{"compound": "monoclinic MoO₆W", "space_group": "Pm", "method": "HSE06 hybrid DFT", "remark": "doubtful: it includes the strain energy of another functional's geometry", "energy relative to the P21/m order with 0% unlike pairs [meV/atom]": -1.531}